[r²SCAN+D3(BJ)] Ga4SiO8 (C2/m), (001) surface, 7.5 Å film: theoretical direct band gap = 1.667 eV
[HSE06] K2SrCd2O4 (C2/m): theoretical direct band gap = 2.738 eV
[r2SCAN] LiCNS (Pnma): theoretical direct band gap = 4.228 eV
[PBEsol] TaIrO4 (C2/m), (100) surface, 11.9 Å film: theoretical direct band gap = 0.734 eV
[PBEsol] HgMgTe2 (R3m): theoretical direct band gap = 0.244 eV
[HSE06] Sr3AsBi (100) surface (Pmmn), t_film = 4.8 Å: theoretical direct band gap = 0.324 eV
[PBEsol] Ba2InO3Br (100) surface (P4/nmm), t_film = 8.5 Å: theoretical direct band gap = 1.776 eV
[HSE06] Al2O3 (100) surface (Cmc2_1), t_film = 9.7 Å: theoretical direct band gap = 4.042 eV [measured: bulk Al2O3 (α, R-3c): band gap 8.7 eV (single crystal)]
[GW (G0W0 from PBEsol)] Rb2TeBr4I2 (I4/m): theoretical direct band gap = 3.490 eV
[HISS] AgCl (R3m), (11-20) surface, 6.3 Å film: theoretical direct band gap = 3.831 eV [measured: bulk AgCl (Fm-3m): smallest direct gap 5.15 eV (single crystal, direct transition at zone centre)]
[HSE06] GaAl2AsSb2 (100) surface (I-4m2), t_film = 6.4 Å: theoretical direct band gap = 1.001 eV
[HSE06] BeCu2I4 (I-42m): theoretical direct band gap = 3.655 eV, hole effective mass (harmonic mean over directions) = 0.648 m_0
[BEEF-vdW] BaHfSe3 (Cmcm): theoretical direct band gap = 0.635 eV
[HSE06+D3] NbSeSI2 (P-1), sheet, 2 layers: theoretical direct band gap = 2.373 eV
[HSE12s] PbTi2O5 (100) surface (Pmmn), t_film = 9.3 Å: theoretical direct band gap = 4.260 eV
[HSE06] InGaSb2 (Pmc21): theoretical direct band gap = 0.375 eV [measured: Ga0.5In0.5Sb (alloy, F-43m): band gap 0.43 eV]
[HSE06] Ca2Cu2AsSb (P-6m2) (remark: doubtful): theoretical direct band gap = 0.600 eV
[HISS] SnAu2F8 (P-1), 2D slab, 2L: theoretical direct band gap = 3.936 eV
[HSE06+D3] AuAsTe (Pca21), sheet, 1 layer: theoretical direct band gap = 1.153 eV
[rev-vdW-DF2] TaSe2H (R3m), sheet, 3 layers: theoretical direct band gap = 1.988 eV
[LDA] MgPb6S7 (C2/m): theoretical direct band gap = 0.733 eV
[N12-SX] CsSnSbBr6 (11-20) surface (P312), t_film = 7.4 Å: theoretical direct band gap = 3.714 eV
[HSE06] Rb2PdSSe (100) surface (Imm2), t_film = 3.7 Å: theoretical direct band gap = 1.547 eV
[HSE06] α-Sn (Fd-3m), (311) surface, 7.9 Å film, hydrogen-capped: theoretical direct band gap = 1.610 eV [measured: bulk Sn (α, Fd-3m): band gap 0.0 eV (300 K)]
[PBEsol] Cd5SSe4 (100) surface (Immm), t_film = 7.9 Å (remark: doubtful: the gap is so narrow that the bands may be crossed or inverted): theoretical direct band gap = 0.042 eV
[HISS+SOC] TaCoCuAl (110) surface (F-43m), t_film = 4.2 Å: theoretical direct band gap = 0.467 eV
[r2SCAN] In2GaAlTe4 (100) surface (C2), t_film = 7.0 Å: theoretical direct band gap = 1.533 eV
[HLE16] Y4N2Te3 (010) surface (C2/m), t_film = 8.1 Å: theoretical direct band gap = 1.536 eV
[PBEsol] YScAl2N4 (R3m): theoretical direct band gap = 1.173 eV
[r2SCAN] AlSb (001) surface (P4_2/mnm), t_film = 10.9 Å: theoretical direct band gap = 1.404 eV [measured: bulk AlSb (zincblende, F-43m): smallest direct gap 2.32 eV (77 K, optical)]
[OFR2] MgGa2Te4 (I-42m), (101) surface, 16.1 Å film: theoretical direct band gap = 1.178 eV
[HSE06] Cs2SCl4Br2 (I4/mmm), (101) surface, 11.9 Å film: theoretical direct band gap = 2.937 eV